First-principles data

crystal & system & functional & remark & nuclear quadrupole interaction constant C_Q(¹¹⁵In) [MHz] & η$_{Q}$ \\
\hline
amorphous InGaZnO4 of low density (4.75 g/cm³) & In atom (bonded to 6 O; 3.32 Å from the defect) at interstitial H (charge -1; as H on metal; nearest metals In at 1.9 Å, Zn at 1.9 Å, In at 2.3 Å, Ga at 3.1 Å and In at 3.3 Å) & r²SCAN & such values missed their lab check, which had only other elements; a learned potential made the glass; usually not the lowest form at this charge; includes a lasting rearrangement of the glass & -136 & 0.32 \\